Compound & Case & Theory & Remark & Result \\
\hline
proton dissociation step [Ru(C2H8N2)(H2O)4]^2+ <=> [Ru(C2H8N2)(OH)(H2O)3]^+ + H^+ in water & ligand, in any protonation state: ethylenediamine & ωB97M-V/C-PCM//B3LYP-D4 with no outer waters and a literature proton hydration energy & the same calculation in ωB97M-V/SMD missed its lab check & acid dissociation constant (pKa) at 25 °C 10.2 \\
hydroxylated α-Al2O3 (0001) facet with bridge-bonded OH at a surface concentration of 15.3/nm² & C atom (in C6H14O3V; bonded to H, O and 2 C; one of 2 alike) of the adsorbed product of the step O-H* + VO(OiPr)3 → O-VO(OiPr)2* + iPrOH, coverage = 0.73/nm2 & PBEsol ΔSCF on r2SCAN+rVV10 geometries & its lab check passed, but had no case like this; the product may have lower forms & binding energy Eb of the carbon 1s level with respect to the vacuum level of the surface without adsorbates (calibrated to one measured line) 291.21 eV \\
half a monolayer of O in threefold-hollow sites on Mo(110), 2×1 & band of the symmetric Mo-O stretch of O bonded to three Mo (8 modes per cell), cell covering 1.1 square nanometres & rev-vdW-DF2 & such values missed their lab check in r2SCAN+rVV10 & harmonic freq. (intensity-weighted avg.) 585 cm⁻¹ \\
F-modified GaN(0001) surface (3 F per 4 top Ga) after exchanging 3.8 N per nm² for 3 F each & simulation cell with a 1.05 nm² cross-section parallel to the surface & r2SCAN+rVV10 & a rebuilt layer, which a real surface needn't reach; the polar slab has an unscreened field & mean Bader charge before modification of surface Ga bonded to 1 F of the added atoms 1.74 e; Q_Bader (mean, after modification) of surface Ga bonded to 1 added F 1.84 e; pre-modification mean length of intact back-bonds to F and N at surface Ga sites that receive 1 added F 1.979 angstrom; mean bond length of the unbroken Ga–F and Ga–N backbonds after surface modification (surface Ga bound to 1 of the added F atoms) 1.948 angstrom \\
gaseous MoOS & name: oxosulfidomolybdenum & G0W0@ωB97X-D3(BJ)//ωB97X-D3(BJ) & not checked against measurements & negative of the energy of occupied level 7 relative to vacuum, counted from the highest, degenerate levels grouped 11.1 eV; negative of the energy of occupied level 8 relative to vacuum, counted from the highest, degenerate levels grouped 13.0 eV; negative of the energy of occupied level 9 relative to vacuum, counted from the highest, degenerate levels grouped 13.3 eV; negative of the energy of occupied level 10 relative to vacuum, counted from the highest, degenerate levels grouped 13.6 eV; negative of the energy of occupied level 11 relative to vacuum, counted from the highest, degenerate levels grouped 20.1 eV; negative of the energy of occupied level 12 relative to vacuum, counted from the highest, degenerate levels grouped 27.9 eV \\
reaction ScCp2Cl* → ScCpCl* + (Cp)* on Sc/Si-terminated ScSi(010) (axes c < a < b) & - & rev-vdW-DF2 & DFT didn't follow the whole path & breaking Sc-C bond distance at the TS 2.54 angstrom; imaginary frequency of the transition state (magnitude, rigid slab) 66 cm⁻¹; net charge on the adsorbate at the saddle point (Bader partitioning) -0.79 e; ZPE correction to Ea,fwd -0.04 eV \\
reaction Hf(CH3O)(MeCp)2(NH3)* → Hf(CH3O)(MeCp)2(NH2)* + H* on Hf/N-terminated HfN(100) & - & rev-vdW-DF2 & - & breaking N-H bond distance at the TS 1.33 angstrom; imaginary frequency of the transition state (magnitude, rigid slab) 1324 cm⁻¹; net charge on the adsorbate at the saddle point (Bader partitioning) -0.44 e; ZPE correction to Ea,fwd -0.12 eV \\
P-doped amorphous SiO2 (PSG) with eight Si atoms for every P atom (simulation cell Si32P4O74) & reaction Si-O + H2S → Si-SH + H-O of one molecule with one Si-O bond, representative scissile bond of 1.62 Å, attacked Si center 4-fold coordinated by O, departing O 2-fold by Si with a bond angle of 141° & r2SCAN on r2SCAN+rVV10 geometries & not checked against measurements; the glass is a bond-switching model & ΔE(free molecule + empty glass → pre-reaction complex) 0.78 eV \\